| Compound | Space group | Case | expt. | Method | Remark | Result |
|---|---|---|---|---|---|---|
| Ag1 Ca1 Ga1 Sb2 | P3m1, No. 156 | - | - | PBEsol | - | atomic volume 26.1 Å³ per atom |
| Al4 S2 Se1 Te1 | P3m1, No. 156 | - | - | PBE+D3(BJ) | - | atomic volume 24.3 Å³ per atom |
| Cd2 Ce1 In3 Rh1 | P-4m2, No. 115 | (100) plane strained biaxially by +1% | - | PBEsol | - | atomic volume 22.8 Å³ per atom |
| TiSnS4 | P3m1 | - | - | PBE+D3(BJ) | doubtful | low-frequency dielectric constant 106.8 |
| Ge1 Hf1 O6 Zr1 | P3m1, No. 156 | - | - | PBE | - | ΔEf -2.58 eV/atom |
| Cd1 Ge2 Si1 Te5 | P3m1, No. 156 | (0001) in-plane biaxial strain of -2.4%, no out-of-plane cell relaxation | - | PBE | - | calculated energy band gap 0.00 eV |
| Sr2TiPbO6 | P4/mmm | - | - | HSE06 | - | calculated energy band gap 2.59 eV |
| Hf1 Nb3 O8 | Immm, No. 71 | - | - | LAK | - | calculated energy band gap 0.00 eV |
| C2 Si1 Sn1 | P3m1, No. 156 | - | - | PBE0 | - | calculated minimum direct band gap 4.033 eV |
| H12CuSnN2O6 | P-1 | +1.5% biaxial strain in the (100) plane | - | MS2 | - | orientationally averaged effective hole mass (harmonic average) 2.959 m0; largest atomic spin magnetic moment 0.687 μ_B |
| ferroelectric LiTaO3 | R3c, No. 161 | (0001) plane strained biaxially by +0.75% | unstrained LiTaO3 (rhombohedral, R3c): a = 5.153, c = 13.755 Å; unstrained LiTaO3 (trigonal, R3c): density = 7.45 g/cm³ (single crystal, 298 K) | PBEsol | - | unit-cell parameter a 5.183 Å; c-axis length 13.72 Å; ρ 7.365 g/cm³; average nearest-neighbor distance 1.952 Å; d_min(Ta–first shell) 1.925 Å; longest Ta bond length in the first coordination shell 2.058 Å |
| O4 Si1 Ti1 | Cmmm, No. 65 | - | Ti0.5Si0.5O2 (alloy): static permittivity = 23 (sol-gel film calcined at 600 C, 0.5 kHz to 13 MHz, approximate) | LDA | doubtful | low-frequency dielectric constant 64.2 |